First-principles data

Mg2OsH6 in Fm-3m, +2% biaxial strain in the (111) plane, other dimensions held; SevenNet-0 (machine-learned potential); energy relative to the unstrained cell: 4.302 meV/atom; mean in-plane stress, positive in tension: 3.886 GPa
AuAg2Bi2 in Cmce, -1.2% biaxial strain in the (100) plane; DFT (PBEsol); energy relative to the unstrained cell: 2.570 meV/atom; mean in-plane stress, positive in tension: -1.518 GPa
alpha-Ti in P63/mmc, +0.8% biaxial strain in the (0001) plane; GFN1-xTB (tight binding); energy relative to the unstrained cell: 2.557 meV/atom; mean in-plane stress, positive in tension: 2.015 GPa
spinel ZnCo2S4, +2% uniaxial strain along [001]; PET-MAD-S 1.6+D3(BJ) (machine-learned potential); energy relative to the unstrained cell: 2.447 meV/atom; uniaxial stress, positive in tension: 2.572 GPa
ordered Sn0.5Ge0.5 in R-3m, -3% biaxial strain in the (11-20) plane; PET-OMat-S (machine-learned potential); energy relative to the unstrained cell: 15.35 meV/atom; mean in-plane stress, positive in tension: -2.655 GPa
BaCoSO in Cmcm, +1% biaxial strain in the (100) plane; PET-OMat-S (machine-learned potential); energy relative to the unstrained cell: 1.655 meV/atom; mean in-plane stress, positive in tension: 1.245 GPa
ordered Mg0.25Zn0.75O in Amm2, +2% uniaxial strain along [100]; rigid-ion Morse (force field); energy relative to the unstrained cell: 1.365 meV/atom; uniaxial stress, positive in tension: 1.754 GPa
BiInBr6, sheet, +1.2% biaxial strain in its plane; DFT (LDA); energy relative to the unstrained cell: 0.979 meV/atom; mean in-plane stress, positive in tension: 0.243 N/m
Fe2Co5 in I4/mmm, -1.5% biaxial strain in the (001) plane, other dimensions held; DFT (r2SCAN) (remark: doubtful); energy relative to the unstrained cell: 7.082 meV/atom; mean in-plane stress, positive in tension: -7.131 GPa
ordered Sn0.25Si0.25Ge0.5 in I-42d, -3% biaxial strain in the (001) plane; DFT (PBEsol); energy relative to the unstrained cell: 17.33 meV/atom; mean in-plane stress, positive in tension: -3.840 GPa
wurtzite GaN in P63mc, +1.5% biaxial strain in the (11-20) plane; SCAN; energy relative to the unstrained cell: 6.544 meV/atom; mean in-plane stress, positive in tension: 5.532 GPa
protoenstatite (magnesium metasilicate), +2.4% biaxial strain in the (001) plane; PET-OMAD-S+D3(BJ) (machine-learned potential); energy relative to the unstrained cell: 8.759 meV/atom; mean in-plane stress, positive in tension: 5.196 GPa
WTe2, sheet, +3% biaxial strain in its plane; WC; energy relative to the unstrained cell: 21.70 meV/atom; mean in-plane stress, positive in tension: 2.976 N/m
beta-Li2TiO3 in C2/c, +2% biaxial strain in the (100) plane, other dimensions held; DFT (PBE); energy relative to the unstrained cell: 4.695 meV/atom; mean in-plane stress, positive in tension: 4.439 GPa
MgZn5O6 in P-4m2, +1.5% uniaxial strain along [100]; PET-OMAD-S (machine-learned potential); energy relative to the unstrained cell: 0.900 meV/atom; uniaxial stress, positive in tension: 1.625 GPa
delta′-NbN in P63/mmc, +1.6% biaxial strain in the (0001) plane, other dimensions held; MACE-MPA-0 (machine-learned potential); energy relative to the unstrained cell: 12.57 meV/atom; mean in-plane stress, positive in tension: 11.22 GPa
ZnSiO3 (zinc metasilicate) in C2/m, +1% uniaxial strain along [010]; DFT (PBE); energy relative to the unstrained cell: 0.829 meV/atom; uniaxial stress, positive in tension: 2.691 GPa
TaP (tantalum monophosphide) in I41md, -3% uniaxial strain along [100]; PET-OMAD-S (machine-learned potential); energy relative to the unstrained cell: 10.49 meV/atom; uniaxial stress, positive in tension: -7.329 GPa
ordered HgS0.5Se0.5 in P3m1, +2.4% biaxial strain in the (0001) plane; DFT (r2SCAN); energy relative to the unstrained cell: 8.173 meV/atom; mean in-plane stress, positive in tension: 1.992 GPa
ZnTe in P6422, +0.75% biaxial strain in the (0001) plane; DFT (PBEsol); energy relative to the unstrained cell: 0.660 meV/atom; mean in-plane stress, positive in tension: 0.641 GPa
ordered Mg0.75Zn0.25O in Pmmm, -3% uniaxial strain along [100]; WC; energy relative to the unstrained cell: 8.389 meV/atom; uniaxial stress, positive in tension: -9.539 GPa
Fe3Co2O5 in R-3m, -1.5% uniaxial strain along [0001], other dimensions held; PET-OMat-S (machine-learned potential) (remark: doubtful: it relaxed to a cell whose proportions differ from the given one's by over 8%); energy relative to the unstrained cell: 1.577 meV/atom; uniaxial stress, positive in tension: -3.339 GPa
Ti2NbCN2 in P-3m1, -4.5% biaxial strain in the (0001) plane; MACE-MPA-0 (machine-learned potential); energy relative to the unstrained cell: 78.12 meV/atom; mean in-plane stress, positive in tension: -30.37 GPa
Pb2SnTiO6 in P4mm, -2% biaxial strain in the (001) plane; DFT (PBEsol); energy relative to the unstrained cell: 6.801 meV/atom; mean in-plane stress, positive in tension: -3.474 GPa
InGa4AlP6 in R3, -1% biaxial strain in the (0001) plane; r2SCAN+D3(BJ); energy relative to the unstrained cell: 2.758 meV/atom; mean in-plane stress, positive in tension: -2.115 GPa
L12 MnNi3 in Pm-3m, -2% uniaxial strain along [111]; MACE-MPA-0 (machine-learned potential); energy relative to the unstrained cell: 4.541 meV/atom; uniaxial stress, positive in tension: -6.396 GPa
Ba2TiVO6 in P4/mmm, +3% uniaxial strain along [001], other dimensions held; SevenNet-0 (machine-learned potential); energy relative to the unstrained cell: 6.501 meV/atom; uniaxial stress, positive in tension: 4.163 GPa
TiSiO4 (titanium orthosilicate) in Cmmm, -1.5% biaxial strain in the (010) plane; rigid-ion Morse (force field); energy relative to the unstrained cell: 9.037 meV/atom; mean in-plane stress, positive in tension: -10.58 GPa
ordered InP0.25As0.25Sb0.5 in Cm, +2% biaxial strain in the (001) plane; DFT (PBEsol); energy relative to the unstrained cell: 5.676 meV/atom; mean in-plane stress, positive in tension: 1.486 GPa
ordered In0.8Al0.2N in C2/m, +2% biaxial strain in the (001) plane, other dimensions held; MACE-MPA-0+D3(BJ) (machine-learned potential); energy relative to the unstrained cell: 12.91 meV/atom; mean in-plane stress, positive in tension: 8.255 GPa
wurtzite GaAs in P63mc, -2.4% uniaxial strain along [1-100]; GFN1-xTB (tight binding); energy relative to the unstrained cell: 3.595 meV/atom; uniaxial stress, positive in tension: -2.007 GPa
Al2SeS in P-6m2, -1.6% biaxial strain in the (0001) plane; r2SCAN+D4; energy relative to the unstrained cell: 5.192 meV/atom; mean in-plane stress, positive in tension: -2.292 GPa